compound	symmetry	system	functional	remark	atomic spin population (Voronoi partitioning) [electrons]
m-HfO2	-	pair made of a substitutional In impurity at the Hf site and a Cu interstitial defect, charge +1, spin 1/2, about C1 symmetry, nucleus: Hf with 7 O at 2.05 to 2.22 Å and 1 Cu at 2.58 Å, 2.58 Å from the atom with the most spin	PBEsol on HSE06 geometries	-	-0.005
Si-I	-	pair made of an Au substitutional and a Sn substitutional, charge +1, spin 1, about C3v symmetry, nucleus: Si with 4 Si at 2.35 to 2.36 Å, 5.94 Å from the atom with the most spin, mean of 6 alike	DD-PBE0 on HSE06 geometries	the ground state is unsure	0.031
3C-SiC	F-43m, #216	substitutional Au impurity at the Si site, 3C polytype, charge 0, spin 3/2, about Td symmetry, nucleus: Au with 4 C at 2.12 to 2.13 Å, part of the defect and with the most spin	DD-PBE0 on HSE06 geometries	-	0.584
rutile SnO2	-	substitutional Co impurity at the Sn site, charge 0, spin 1/2, about D2h symmetry, nucleus: Sn with 6 O at 2.04 to 2.11 Å, 3.66 Å from the atom with the most spin, mean of 4 alike	PBEsol on HSE06 geometries	-	0.000